Compound; System; Method; Remark; Activation barrier, largest rise from a minimum to a saddle [eV]; ETS relative to the separated reactants [eV]; Reverse barrier, largest rise from a minimum to a saddle [eV]; Overall barrier Eb (biggest climb from any state to a downstream state, up to and including desorption) [eV]
α-cristobalite SiO2(101) with 4.9 single silanols per nm²; "reaction O-Si(OEt)3* + H2O2 → O-Si(OEt)2(OOH)* + EtOH (co-reactant's ligand exchange; following O-H* + Si(OEt)4 → O-Si(OEt)3* + EtOH; the grafted Si is bonded to one O of the surface), 1.63 nm² cell"; HSE06-D3(BJ)//r2SCAN+rVV10 with a CCSD(T) cluster correction; "r2SCAN+rVV10 missed its lab check on barriers; a lower path may exist"; 1.30; 0.67; 1.02; 1.30